rhenium migration along a Σ5 [001](210) symmetric tilt grain boundary of bcc-Mo by r²SCAN (remark: this method missed its lab check) -> relative energy of substitutional Re, referenced to the most stable Re state there 0.00 eV, energy penalty for Re as an interstitial or interstitialcy relative to its most stable state there 1.84 eV